DFT results

Pd3PtNi6 [Pm] (Pm order with 54% unlike pairs) was studied in HISS, where its near-Fermi-level density of states (DOS, window half-width ≈ 0.4 eV) equals 0.258 states/eV per atom, its spin polarisation in the vicinity of the Fermi level equals -20.68 % and its max. atomic spin moment ms equals 1.378 Bohr magnetons.
Within GGA-PBEsol, Ba2Pd6GaAs [R-3m] (-1.5% uniaxial strain along [0001]) is found to have a volume of 21.2 Å3/atom.